Simulation summary

DFT (r2SCAN) predicts that Ni7PtAl4 (Pm) has a mean bond length at the Pt site for 13-fold coordination of 2.634 Å and a mean bond length at the Ni site for 13-fold coordination of 2.597 Å.